First-principles data

alpha-Zn$_{3}$P$_{2}$, Zn-site Sb (SbZn) (site 3 of 3), 1 out of 24 / HSE06 hybrid DFT / calculated E$_{LUMO}$ − E$_{HOMO}$: 0.000 eV